Calculated properties

[DFT-PBEsol] interfacial Si in the Al(111)/Ti-TiN(111) coincidence interface (Ti-terminated TiN), one solute atom per 0.90 nm², matched at 13:12 surface cells, rotated by 16.1°, TiN strained by -1.7% and -1.7% (remark: the same calculation in r2SCAN missed its lab check; an idealized interface, with no sites tried inside the TiN; the fracture surfaces are metastable; the conductor would break within itself first): Rice-Wang change in the work of separation per solute atom (negative if embrittling) (solute on the Al fracture surface) = 0.35 eV